{"compound": "Li3AgS2", "space_group": "P42/mcm", "method": "hybrid DFT (HSE06)", "computed least direct gap [eV]": 3.77}
{"compound": "CsNp2O7", "space_group": "P4mm", "method": "DFT (r2SCAN)", "computed least direct gap [eV]": 0.54}
{"compound": "ZnCN2", "space_group": "P3121", "method": "hybrid DFT (HSE06)", "computed least direct gap [eV]": 5.27}
{"compound": "Ba3NF3", "space_group": "Pm-3m", "method": "hybrid DFT (HSE06)", "computed least direct gap [eV]": 1.62, "density [g/cm³]": 4.77, "energy above competing phases [meV/atom]": 113}
{"compound": "LiFe2F6", "space_group": "P321", "method": "r2SCAN+U", "computed least direct gap [eV]": 0.99}
{"compound": "ReO3-type CaHfF6", "method": "hybrid DFT (HSE06)", "computed least direct gap [eV]": 9.50, "density [g/cm³]": 3.55, "energy above competing phases [meV/atom]": -43}
{"compound": "Na3CrS4", "space_group": "I-43m", "method": "hybrid DFT (HSE06)", "computed least direct gap [eV]": 0.44}
{"compound": "ErBi2O4Br", "space_group": "P4/mmm", "method": "hybrid DFT (HSE06)", "remark": "4f levels left out", "computed least direct gap [eV]": 2.81}
{"compound": "Cs2LiAg3Cl6", "space_group": "C2", "method": "hybrid DFT (HSE06)", "computed least direct gap [eV]": 3.94}
{"compound": "alpha-BaZr(PO4)2", "space_group": "C2/m", "method": "hybrid DFT (HSE06)", "computed least direct gap [eV]": 6.22, "density [g/cm³]": 3.81, "energy above competing phases [meV/atom]": -14}
{"compound": "Lu2CCl2", "space_group": "P-3m1", "method": "hybrid DFT (HSE06)", "computed least direct gap [eV]": 1.93, "density [g/cm³]": 6.37, "energy above competing phases [meV/atom]": -60}
{"compound": "Ba2ZrTiS6", "space_group": "P63mc", "method": "hybrid DFT (HSE06)", "computed least direct gap [eV]": 0.68}